Simulation summary

Calculations on the short-circuited Mo(110)/Pca2_1-Hf0.5Zr0.5O2(001)/Mo(110) heterostructure (8 cation planes thick, ordered alloy, bcc Mo strained to fit the film, abrupt single-domain model, polarization counted from cubic fluorite, with Zn in place of all the outermost cations and 1 O removed for each outermost cation at its top interface, polarized toward the top interface) with RPBE on r²SCAN+rVV10 geometries (remark: not checked against measurements; the film became distorted at an interface) yield an electron barrier shift ΔΦe at the upper interface (nonstoichiometric minus stoichiometric) of 0.20 eV.
With TASK on r²SCAN+rVV10 geometries, we obtain for a slab of Pca2_1 Hf0.5Zr0.5O2(111) in contact on both sides with the (111) surface of short-circuited rhodium electrodes (6 cation planes thick, ordered alloy, fcc Rh strained to fit the film, abrupt single-domain model, polarization counted from cubic fluorite, with 1/2 O removed and 1/2 F added for each outermost cation at its top interface, polarized toward the top interface) (remark: not checked against measurements) an electron barrier shift ΔΦe at the upper interface (nonstoichiometric minus stoichiometric) of -0.18 eV.
Calculations on the short-circuited Ru(0001)/Pca2_1-Hf0.5Zr0.5O2(111)/Ru(0001) heterostructure (6 cation planes thick, ordered alloy, hcp Ru strained to fit the film, abrupt single-domain model, polarization counted from cubic fluorite, with Zn in place of all the outermost cations and 1 O removed for each outermost cation at its top interface, polarized away from the top interface) with r²SCAN+rVV10 (remark: not checked against measurements) yield an electron barrier shift ΔΦe at the upper interface (nonstoichiometric minus stoichiometric) of 1.14 eV.